Computed values

With DFT (PBEsol), we obtain for a neutral Rh vacancy (VRh) (site 1 of 3) in Y$_{4}$Rh$_{3}$Pt (No. 123) (32-atom cell, from the pure elements) a formation energy E$_{f}$ of 1.62 eV.
Calculations on a neutral Ga-on-Ag antisite defect (GaAg) in Mg$_{6}$Ag$_{2}$Ga (No. 164) (36-atom cell, from the pure elements) with DFT (PBEsol) yield a formation energy E$_{f}$ of 0.30 eV.